DFT results

LDA run on Ruddlesden-Popper Sr3Ti2O7, (001) film at 0% biaxial strain, space group I4/mmm, the ideal Ruddlesden-Popper cell's axes a ≤ b (remark: the same calculation in r2SCAN+rVV10 missed its lab check; r2SCAN+rVV10 missed a lab check of how strain shifts anatase's soft mode) finished: soft-mode frequency along a = 98 cm-1, soft-mode frequency along b = 98 cm-1, soft-mode frequency along c = 200 cm-1, soft-mode share of the ionic permittivity along a = 0.12, soft-mode share of the ionic permittivity along b = 0.12, soft-mode share of the ionic permittivity along c = 0.32
LDA run on Ca-alloyed BaTiO3 perovskite with 3 Ca on the Ba sublattice per 8 formula units, orthorhombic Pmm2, single special quasirandom structure, stress-free, pseudocubic axes a ≤ b ≤ c (remark: the same calculation in r2SCAN+rVV10 missed its lab check; the perovskite cell's tilts and polarity may come from its cation order; the cell is polar, so this may be a frozen ferroelectric's response) finished: soft-mode frequency along a = 100 cm-1, soft-mode frequency along b = 86 cm-1, soft-mode frequency along c = 174 cm-1, soft-mode share of the ionic permittivity along a = 0.19, soft-mode share of the ionic permittivity along b = 0.38, soft-mode share of the ionic permittivity along c = 0.35
PBEsol run on perovskite compound SrTiO3, (111) film clamped to the lattice of SrRuO3, space group R3c, pseudocubic axes a ≤ b ≤ c (remark: the same calculation in r2SCAN+rVV10 missed its lab check; functionals disagree on whether it's polar; the cell is polar, so this may be a frozen ferroelectric's response; r2SCAN+rVV10 missed a lab check of how strain shifts anatase's soft mode; omits the quantum motion that keeps real SrTiO3 non-polar) finished: soft-mode frequency along a = 34 cm-1, soft-mode frequency along b = 34 cm-1, soft-mode frequency along c = 32 cm-1, soft-mode share of the ionic permittivity along a = 0.19, soft-mode share of the ionic permittivity along b = 0.19, soft-mode share of the ionic permittivity along c = 0.26
LDA run on a (001) superlattice of anatase TiO2 and HfO2, 3 and 1 cation planes in turn, stress-free, space group P-421m, the ideal anatase cell's axes a ≤ b (remark: the same calculation in r2SCAN+rVV10 missed its lab check; functionals disagree on whether it's polar) finished: soft-mode frequency along a = 18 cm-1, soft-mode frequency along b = 18 cm-1, soft-mode frequency along c = 340 cm-1, soft-mode share of the ionic permittivity along a = 0.89, soft-mode share of the ionic permittivity along b = 0.89, soft-mode share of the ionic permittivity along c = 0.31
r2SCAN+rVV10 run on rutile TiO2, (110) film at -3% biaxial strain, space group Imma, the ideal rutile cell's axes a ≤ b (remark: this method missed its lab check; functionals give different space groups; r2SCAN+rVV10 missed a lab check of how strain shifts anatase's soft mode; undoped rutile TiO2 comes out much too soft) finished: soft-mode frequency along a = 119 cm-1, soft-mode frequency along b = 119 cm-1, soft-mode frequency along c = 115 cm-1, soft-mode share of the ionic permittivity along a = 0.27, soft-mode share of the ionic permittivity along b = 0.27, soft-mode share of the ionic permittivity along c = 0.43
PBEsol run on anatase-type TiO2 with Ce occupying 4 of the Ti sites in 8 formula units, space group P21, single quasi-random configuration, relaxed stress-free cell, referred to ideal anatase axes with a ≤ b (remark: the same calculation in r2SCAN+rVV10 missed its lab check; the anatase cell is probably only metastable; the anatase cell is partly reconstructed; functionals disagree on how polar it is) finished: soft-mode frequency along a = 367 cm-1, soft-mode frequency along b = 367 cm-1, soft-mode frequency along c = 124 cm-1, soft-mode share of the ionic permittivity along a = 0.11, soft-mode share of the ionic permittivity along b = 0.11, soft-mode share of the ionic permittivity along c = 0.11
r2SCAN+rVV10 run on perovskite SrSnO3, (001) film at -3% biaxial strain, space group I4/mcm, pseudocubic axes a ≤ b (remark: this method missed its lab check; r2SCAN+rVV10 missed a lab check of how strain shifts anatase's soft mode) finished: soft-mode frequency along a = 147 cm-1, soft-mode frequency along b = 147 cm-1, soft-mode frequency along c = 264 cm-1, soft-mode share of the ionic permittivity along a = 0.40, soft-mode share of the ionic permittivity along b = 0.40, soft-mode share of the ionic permittivity along c = 0.84
LDA run on perovskite compound KNbO3, (001)-oriented film under +3% biaxial strain, Amm2 phase, pseudocubic axes with a ≤ b (remark: the same calculation in r2SCAN+rVV10 missed its lab check; the cell is polar, so this may be a frozen ferroelectric's response; r2SCAN+rVV10 missed a lab check of how strain shifts anatase's soft mode) finished: soft-mode frequency along a = 160 cm-1, soft-mode frequency along b = 160 cm-1, soft-mode frequency along c = 212 cm-1, soft-mode share of the ionic permittivity along a = 0.10, soft-mode share of the ionic permittivity along b = 0.10, soft-mode share of the ionic permittivity along c = 0.90
r2SCAN+rVV10 run on perovskite SrTiO3 with 1 Ba for Sr in 4 formula units, (110) film at 0% biaxial strain, space group Pm, pseudocubic axes a ≤ b (remark: this method missed its lab check; for one orientation of the dopants; the cell is polar, so this may be a frozen ferroelectric's response; r2SCAN+rVV10 missed a lab check of how strain shifts anatase's soft mode; omits the quantum motion that keeps real SrTiO3 non-polar) finished: soft-mode frequency along a = 92 cm-1, soft-mode frequency along b = 92 cm-1, soft-mode frequency along c = 92 cm-1, soft-mode share of the ionic permittivity along a = 0.13, soft-mode share of the ionic permittivity along b = 0.13, soft-mode share of the ionic permittivity along c = 0.71
LDA run on Dy-doped rutile TiO2 with 2 Dy replacing Ti and 1 O vacancy per 8 formula units, most stable configuration found, fully relaxed cell, orthorhombic Imm2, parent rutile axes with a ≤ b (remark: the same calculation in r2SCAN+rVV10 missed its lab check; undoped rutile TiO2 comes out much too soft) finished: soft-mode frequency along a = 60 cm-1, soft-mode frequency along b = 60 cm-1, soft-mode frequency along c = 119 cm-1, soft-mode share of the ionic permittivity along a = 0.14, soft-mode share of the ionic permittivity along b = 0.14, soft-mode share of the ionic permittivity along c = 0.21
PBEsol run on yttrium- and tantalum-doped TiO2 anatase (1 Y and 1 Ta in place of titanium in 16 formula units), lowest in energy of the arrangements tried, cell shape and volume relaxed, space group P1, parent anatase cell axes with a ≤ b (remark: the same calculation in r2SCAN+rVV10 missed its lab check; the cell is polar, so this may be a frozen ferroelectric's response) finished: soft-mode frequency along a = 238 cm-1, soft-mode frequency along b = 232 cm-1, soft-mode frequency along c = 305 cm-1, soft-mode share of the ionic permittivity along a = 0.36, soft-mode share of the ionic permittivity along b = 0.12, soft-mode share of the ionic permittivity along c = 0.23
r2SCAN+rVV10 run on rutile TiO2 supercell (8 formula units) with 6 Ge substituting for Ti, single SQS, zero stress, space group Imm2, ideal rutile axes with a ≤ b (remark: this method missed its lab check; undoped rutile TiO2 comes out much too soft) finished: soft-mode frequency along a = 66 cm-1, soft-mode frequency along b = 66 cm-1, soft-mode frequency along c = 432 cm-1, soft-mode share of the ionic permittivity along a = 0.49, soft-mode share of the ionic permittivity along b = 0.49, soft-mode share of the ionic permittivity along c = 0.87
LDA run on rutile TiO2, (111) thin film with 50% of the strain needed to lattice-match IrO2, C2/m structure, referred to ideal rutile axes a ≤ b (remark: the same calculation in r2SCAN+rVV10 missed its lab check; its symmetry isn't settled; r2SCAN+rVV10 missed a lab check of how strain shifts anatase's soft mode; undoped rutile TiO2 comes out much too soft) finished: soft-mode frequency along a = 67 cm-1, soft-mode frequency along b = 67 cm-1, soft-mode frequency along c = 67 cm-1, soft-mode share of the ionic permittivity along a = 0.18, soft-mode share of the ionic permittivity along b = 0.18, soft-mode share of the ionic permittivity along c = 0.59
r2SCAN+rVV10 run on layered Ruddlesden-Popper perovskite Ba2HfO4, I4/mmm symmetry, relaxed to zero stress, a ≤ b along the ideal RP parent axes (remark: this method missed its lab check) finished: soft-mode frequency along a = 109 cm-1, soft-mode frequency along b = 109 cm-1, soft-mode frequency along c = 143 cm-1, soft-mode share of the ionic permittivity along a = 0.45, soft-mode share of the ionic permittivity along b = 0.45, soft-mode share of the ionic permittivity along c = 0.33
PBEsol run on anatase-type TiO2 with Zr occupying 1 of the Ti sites in 16 formula units, sp. gr. P-4m2, zero applied stress, in the ideal anatase basis with b ≥ a (remark: the same calculation in r2SCAN+rVV10 missed its lab check) finished: soft-mode frequency along a = 226 cm-1, soft-mode frequency along b = 226 cm-1, soft-mode frequency along c = 314 cm-1, soft-mode share of the ionic permittivity along a = 0.53, soft-mode share of the ionic permittivity along b = 0.53, soft-mode share of the ionic permittivity along c = 0.61
LDA run on boron- and tantalum-doped TiO2 anatase (1 B and 1 Ta in place of titanium in 8 formula units), lowest in energy of the arrangements tried, cell shape and volume relaxed, space group P1, parent anatase cell axes with a ≤ b (remark: the same calculation in r2SCAN+rVV10 missed its lab check; the cell is polar, so this may be a frozen ferroelectric's response) finished: soft-mode frequency along a = 131 cm-1, soft-mode frequency along b = 261 cm-1, soft-mode frequency along c = 284 cm-1, soft-mode share of the ionic permittivity along a = 0.11, soft-mode share of the ionic permittivity along b = 0.23, soft-mode share of the ionic permittivity along c = 0.11